Simulation summary

With r2SCAN meta-GGA, we obtain for a (011̄2)-oriented SrAl₂As₂O₇ surface (R32) a surface energy of 0.96 J m-2.
With HSE06+D3, we obtain for Bi4Ga2S9 (P-3c1) a cell volume per atom of 23.1 A^3/atom.
Calculations on LaRhAl6 (P4/mmm) with r2SCAN+rVV10 yield a volumetric mass density of 4.37 g/cm³, an energy above the lowest-energy combination of other phases of 24 meV/atom, a cohesive energy of 4.64 eV per atom and a density of states at the Fermi level of 0.28 per eV per atom.
Calculations on Cd₂Mn₃O₈ (C2/m) with r2SCAN+U yield a calculated minimum direct band gap of 1.84 eV.
With DD-RSH-CAM with spin-orbit coupling, we obtain for Mg₅ZnO₆ (C2/m) a calculated band gap of 7.43 eV.
Calculations on Sr₃Al₂As₄ (C2/c) with Boltzmann equation in r2SCAN+rVV10 yield a relative coherence contribution to the lattice thermal conductivity at 300 K (BTE, r2SCAN) of 8.53 %, a ratio of κ_L in the most conductive direction to that in the least conductive at 300 K (Boltzmann transport, r²SCAN) of 1.34, a lattice contribution to the thermal conductivity along the least conducting axis at 300 K, calculated by solving the BTE with the r²SCAN functional of 1.66 W/m·K, a ⟨Γ/ω⟩ (phonon BTE, r2SCAN, 300 K) of 1.31 % and a Tr(κ_L)/3 at 300 K from DFT (r2SCAN) and the Boltzmann transport equation of 2.04 W/m·K.
Calculations on Cs2NbF6 (P-3m1) with r2SCAN meta-GGA yield an incompressibility of 26 GPa.
Calculations on CaNb2O6 (Pbcn) with DD-r2SCANH with spin-orbit coupling yield an excess of the smallest direct bandgap over the fundamental bandgap at the DD-r2SCANH level of 0.08 eV.
Calculations on InSbTe₃ (R3m) with HSE06 hybrid DFT yield a calculated minimum direct band gap of 1.26 eV.
With r2SCAN meta-GGA, we obtain for the (001) surface of Y4ZnSe3 (I4/mmm) a surface energy of 0.71 J m-2.
With r2SCAN, from the optical spectrum, we obtain for La₃Pd₄Zn₇ (Immm) an intraband plasma frequency of 3.24 eV.
Calculations on Cu₂MgSiTe₄ (I4̄2m) with r2SCAN meta-GGA yield a shear modulus μ of 23 GPa and a Young's modulus of 60 GPa.
Calculations on MgBe₂Se₃ (Cmc2₁) (temperature: 900, bands: hse06, carriers: electrons, doping: 19) with strained cells' stresses (r2SCAN+rVV10) yield a longitudinal elastic constant c_l (input to AMSET) of 117 GPa.
With r2SCAN+rVV10, we obtain for LaGaSn (Cmcm) a formation enthalpy of -0.55 eV per atom.
With r2SCAN meta-GGA, we obtain for Ca₃Pd₄Ge₄ (Immm) an incompressibility of 84 GPa.
Calculations on stannite CuZn₂GaSe₄ (I4̄2m) with r2SCAN meta-GGA yield a volumetric mass density of 5.41 g/cm³, an energy above the lowest-energy combination of other phases of 4 meV/atom and a cohesive energy of 3.18 eV per atom.